Computed values

DFT-HSE06 run on α-Al2O3, N_O–Ge_Al, charge state -1, total spin 1/2, approximate point group C1 (remark: this charge is never the stable one) finished: integrated spin density summed over all Al sites = 0.02 electrons, integrated spin density summed over all Ge sites = 0.43 electrons, integrated spin density summed over all N sites = 0.10 electrons, integrated spin density summed over all O sites = 0.45 electrons